Calculated properties

- rock-salt magnesia, Al_Mg-N_O complex, in its lowest form at each charge: DD-r²SCAN (remark: not checked against measurements) (+/0) charge transition level above the VBM 2.99 eV, pressure coefficient of the (+1/0) transition level relative to the valence band maximum -2 meV/GPa, d[EC − ε(+1/0)]/dP 67 meV/GPa
- HfO2 (hafnia) (Pca2_1, #29), point defect W_Hf, net spin 1 μB at charge -3 and 0 μB at charge -4: HSE06 (3−/4−) charge transition level above the VBM 5.44 eV, (3−/4−) charge transition level below the CBM 0.65 eV
- 4H-silicon carbide (P6_3mc, #186), Mg_Si-F_i complex, in its lowest form at each charge: r²SCAN (remark: the spin is unsure; not checked against measurements) (+/0) charge transition level above the VBM 0.31 eV, pressure coefficient of the (+1/0) transition level relative to the valence band maximum 0 meV/GPa, d[EC − ε(+1/0)]/dP 2 meV/GPa
- sphalerite-type cadmium telluride, point defect Pb_Cd: DD-RSH-CAM (remark: spin-orbit coupling matters here, and is left out) (+/0) charge transition level above the VBM 0.72 eV, (+/0) charge transition level below the CBM 1.24 eV
- wurtzite GaN (P63mc), S on N's site next to interstitial H, net spin 0 μB at charge +2 and 1 μB at charge +1: HISS (remark: one charge is never the lowest (negative U); the pair isn't bound at some charges; this method missed its lab check) (2+/+) charge transition level above the VBM 3.39 eV, (2+/+) charge transition level below the CBM 0.66 eV
- beta-silicon nitride, Ge_Si-H_i complex, net spin 1 μB at charge 0 and 0 μB at charge -1: HSE06 (remark: it has rearranged away from the named sites; one charge is never the lowest (negative U)) (0/−) charge transition level above the VBM 2.34 eV, (0/−) charge transition level below the CBM 3.43 eV
- InAl7N8 (Cm), Re on Al's site, an ordered alloy, on the 4b site with 4 N neighbours at a mean 1.90 Å: r²SCAN with HSE06 band edges (remark: spin-orbit coupling matters here, and is left out; less sure for a partly filled d or f shell; a charge may not be stable; an unsure finite-size correction; the host's gap may be too narrow) (4+/3+) charge transition level above the VBM 0.21 eV, (4+/3+) charge transition level below the CBM 4.32 eV
- rutile titania, point defect Co_Ti: HSE06 (remark: less sure for a partly filled d or f shell; the host's gap is unsure; this method missed its lab check) (+/0) charge transition level above the VBM 0.28 eV, (+/0) charge transition level below the CBM 3.14 eV
- cristobalite-like germanium diselenide (I-42d, #122), point defect Rh_Ge: G₀W₀@r²SCAN + r²SCAN+rVV10 relaxation energies (remark: less sure for a partly filled d or f shell; not converged with the cell's size; not checked against measurements) (+/0) charge transition level above the VBM 0.64 eV, (0/−) charge transition level above the VBM 1.27 eV, (−/3−) charge transition level above the VBM 2.14 eV
- α-quartz SiO2 (P3221), Al on Si's site next to interstitial H, net spin 1 μB at charge +1 and 0 μB at charge 0: r²SCAN (remark: one charge would lose its carrier to a band; depends on the cell's size; this method missed its lab check) (+/0) charge transition level above the VBM -0.15 eV, (+/0) charge transition level below the CBM 6.76 eV
- substitutional Si–S vacancy complex, with Si at the W site, in freestanding monolayer 2H-WS2: dielectric-dependent range-separated hybrid r²SCAN (remark: such values missed their lab check) (−/2−) charge transition level above the VBM 3.00 eV, (−/2−) charge transition level below the CBM -0.07 eV, charge-state transition energy E(-1/-2) on the absolute vacuum scale -3.43 eV
- hexagonal La2O3 (P-3m1), Fe on La's site, net spin 6 μB at charge +3 and 7 μB at charge +2, in a metastable form at charge +3: r²SCAN (remark: the same atoms are lower as another defect; may be a broken-symmetry spin state; the spin is unsure; the host itself traps this carrier about as well; this method missed its lab check) (3+/2+) charge transition level above the VBM 0.31 eV, (3+/2+) charge transition level below the CBM 3.92 eV
- Si2N2O (Cmc21), B on Si's site next to O on N's site, in its lowest form at each charge: DD-r²SCAN (remark: the pair may not be bound; not checked against measurements) (0/2−) charge transition level above the VBM 6.81 eV, pressure coefficient of the (0/-2) transition level relative to the valence band maximum 26 meV/GPa, d[EC − ε(0/-2)]/dP 37 meV/GPa
- wurtzite aluminum nitride, point defect Fe_Al, net spin 4 μB at charge +1 and 5 μB at charge 0: HISS (remark: this method missed its lab check) (+/0) charge transition level above the VBM 0.55 eV, (+/0) charge transition level below the CBM 6.07 eV
- ZnInGaO4 (indium gallium zinc oxide) (R3m, #160), point defect Pt_i: DD-RSH-CAM (remark: a lower state may be missing; spin-orbit coupling matters here, and is left out; less sure for a partly filled d or f shell; the host's gap may be too wide; this method missed its lab check) (2+/0) charge transition level above the VBM 3.62 eV, (2+/0) charge transition level below the CBM 0.87 eV
- diamond cubic Si (Fd-3m), Zn on Si's site next to interstitial C, net spin 1 μB at charge +1 and 0 μB at charge 0: HSE06 (remark: it has rearranged away from the named sites; the same atoms are lower as another defect) (+/0) charge transition level above the VBM 0.34 eV, (+/0) charge transition level below the CBM 0.80 eV